Ir/Ir(111), single adatom at a B-type step with alternating Ir and Ge edge atoms; transition-state theory on r²SCAN+rVV10 (remark: this method missed its lab check on barriers; the adatom is metastable, as it's lower once it enters or rearranges the surface; the added element's arrangement is assumed); terrace hopping rate per path at 25 °C 7.4e+06 s⁻¹; terrace hopping rate per path at 100 °C 9.4e+07 s⁻¹; terrace hopping rate per path at 250 °C 1.7e+09 s⁻¹; terrace hopping rate per path at 400 °C 8.5e+09 s⁻¹